yttrium titanium aluminum nitride (YTi2AlN4) in P-42m by DFT (r2SCAN) (remark: doubtful: it includes the strain energy of another functional's geometry) => E_mix (ref. Y3AlN4 and Ti3AlN4, both P-43m) 72.44 meV atom⁻¹